Relaxed structures from a DFT study of the gas-phase abstraction InF3 + GeH3 → InF2 + GeH3F

They can include metastable forms and fragments. Learned potentials proposed many of the starting structures.

The products' complex (3 F, 1 Ge, 3 H and 1 In atoms, doublet), relaxed in ωB97X-D3(BJ):
8
pbc="F F F"
In -1.038 -1.744 1.001
F -0.954 0.508 0.605
F -0.225 -1.702 -0.819
F 0.381 -1.691 2.359
Ge 0.278 1.036 -0.618
H -0.342 0.772 -1.982
H 0.343 2.53 -0.278
H 1.557 0.291 -0.268

The reactants' complex (3 F, 1 Ge, 3 H and 1 In atoms, doublet), relaxed in ωB97X-D3(BJ):
8
pbc="F F F"
In 0.632 0.94 -0.905
F 0.679 -0.196 -2.481
F 2.247 1.114 0.166
F -0.701 2.351 -0.813
Ge -0.609 -0.895 0.857
H -1.966 -1.125 0.196
H -0.637 -0.112 2.166
H 0.355 -2.078 0.814
